Computed values

When CdC6O4Cl2·3H2O (C2/c) is calculated with r2SCAN+rVV10, the hole mass (normal to the bc plane) is 2.8 m_e, the hole mass (along b) is 6.0 m_e and the hole mass (along c) is 33 m_e.
When IrNb3S8 (C2/m) is calculated with r2SCAN+rVV10, the mean Bader basin volume (Ir) is 15.3 Å³, the mean Bader basin volume (Nb) is 11.9 Å³ and the mean Bader basin volume (S) is 22.5 Å³.
When Ga1 Ni5 Pt6 (Cmmm) is calculated with r2SCAN, the magnetisation is 0.45 T and the spin polarisation at Fermi level is -62 %.
We ran r2SCAN on Zr4TiRh5 (P4/mmm) and found that its mean Bader charge (Zr) is 1.52 e, its mean Bader charge (Ti) is 1.48 e and its mean Bader charge (Rh) is -1.51 e.
We ran r2SCAN on Ca2 Fe1 Ir2 (Immm) and found that its plasma frequency is 3.24 eV, its rms Fermi velocity is 2.98 ×10⁵ m/s, its resistivity times mean free path is 16.4 ×10⁻¹⁶ Ω m², its lowest plasma frequency is 1.68 eV, its highest plasma frequency is 4.30 eV and its resistivity times mean free path along best axis is 9.20 ×10⁻¹⁶ Ω m².
We ran r2SCAN on F6 Ir1 Ru1 (R-3) and found that its electron mass (in the ab plane) is 7.4 m_e and its electron mass (along c) is 8.7 m_e.
We ran r2SCAN+U+rVV10 on RbCaFe2I8 (P1) and found that its net magnetic moment is 0.00 μB per atom.
When Cl4 Ir1 N2 (P-1) is calculated with HSE06, the sizes of the largest moments within atomic spheres (Ir) is 0.49 μB and the sizes of the largest moments within atomic spheres (Cl) is 0.17 μB.